DFT results

Br1 H4 I1 Li1 Na1 O2 in Pm, #6 (pressurized to 8 GPa) was studied in r2SCAN meta-GGA, where its calculated band gap equals 4.91 eV.